Y$_{2}$Tc$_{2}$O$_{7}$ (yttrium technetium oxide) (Fd-3m) was studied in r²SCAN, where its highest magnetic moment on any atom equals 1.70 μB, its saturation magnetisation μ_0M_s equals 0.00 T and its magnetic energy difference ΔE = E$_{other}$ − E$_{FM}$ (lowest-energy other order) equals -49 meV per magnetic atom.